Computed values

Ba3SSe2 in C2/c / r²SCAN / min. optical phonon freq. at Γ (imag. as negative) 64.46 cm^-1 / direction-averaged lattice contribution to the thermal conductivity at 300 K 4.161 W/m-K / average lattice thermal conductivity of the isotopically pure crystal at 300 K 4.194 W/m-K
Ag2BaF8 in I422 / HSE06 (remark: doubtful) / direction-averaged hole mass mh (harmonic mean) 3.107 m₀
HfLaNaO4 in P4/nmm / G0W0+BSE (remark: doubtful) / electron–hole binding energy of the lowest direct excitonic state 0.911 eV / index of refraction at 589 nm (excitons included) 1.908
Ti4Mo4C3N in I4mm / r²SCAN / formation enthalpy -0.80 eV per atom
α-Ta2C in P-3m1, +2.4% shear strain between [11-20] and [1-100] / GGA-PBEsol (remark: doubtful) / average vF 4.017 10⁵ m/s
Rh8PdPt in P4/m / MACE-MPA-0 (machine-learned potential) / average volume per atom 14.4 Å³/atom
GaTlLi2Te4 in I-4 / r2SCAN+D3(BJ) / direction-averaged hole mass mh (harmonic mean) 0.414 m₀
ThCs2I4Br2 in C2/m / HSE06 / calculated bandgap energy 4.11 eV